DFT results

According to r2SCAN, W2RuPt in P4/mmm (remark: doubtful) has a density of states within about 0.2 eV of the Fermi level of 0.441 states/eV per atom.